When Al5Bi3O12 in Ia-3d is calculated with r²SCAN, the energy above hull is 59 meV/atom, the cohesive energy is 5.46 eV/atom, the density is 6.86 g/cm³ and the formation energy with spin-orbit coupling is -2.437 eV/atom.
We ran r²SCAN + spin-orbit coupling on holes in La3PdGa5O14 in P321 (remark: The holes are so heavy that they may hop rather than move in bands, which the calculation assumes) and found that its Seebeck coefficient at 600 K (doping 1e+18 per cm³) is 809 μV/K, its Seebeck coefficient at 600 K (doping 1e+19 per cm³) is 610 μV/K, its Seebeck coefficient at 600 K (doping 1e+20 per cm³) is 412 μV/K and its Seebeck coefficient at 600 K (doping 1e+21 per cm³) is 212 μV/K.
We ran r²SCAN on Ba2Ca2Cu3HgO8 in P4/mmm and found that its formation energy is -1.92 eV per atom.
We ran r²SCAN + spin-orbit coupling on Bi2Pt4Hf3Sb2 in I-42m (remark: The undoped crystal's own electrons and holes change the coefficient by 10 μV/K or more up to 10¹⁸ per cm³ at 600 K and up to 10¹⁹ at 900 K, and the second set's often at heavier doping and lower temperature too. Those values, of which some even have their sign reversed, hang on the gap, and on giving electrons and holes the same relaxation time. HSE06 gives these bands a gap of 0.71 eV) and found that its undoped Seebeck coefficient (300 K) is -190 μV/K, its undoped Seebeck coefficient (600 K) is -116 μV/K and its undoped Seebeck coefficient (900 K) is -86 μV/K.
When NaGeNbO5 in P21/c (absolute temperature 300 K) is calculated with r²SCAN, the median free path (heat carriers) is 12 nm, the median speed (heat carriers) is 2.7 km/s and the median lifetime (heat carriers) is 3.7 ps.
We ran r²SCAN+rVV10 and PBEsol+U on MnZn4Te5 in Cm and found that its strongest infrared line is 178 cm-1, its strongest infrared line's intensity is 263 km/mol, its total infrared intensity is 1329 km/mol and its highest polar longitudinal frequency is 214 cm-1.
We ran r²SCAN+rVV10 and r²SCAN on C4H8Cl2GeO2 in C2/c and found that its strongest infrared line is 840 cm-1, its strongest infrared line's intensity is 389 km/mol, its total infrared intensity is 2014 km/mol and its highest polar longitudinal frequency is 3120 cm-1.
We ran r²SCAN on Ruddlesden-Popper HfSr2O4 in I4/mmm and found that its nearest neighbours (Hf–O) is 2.05 Å and its nearest neighbours (Sr–O) is 2.40 Å.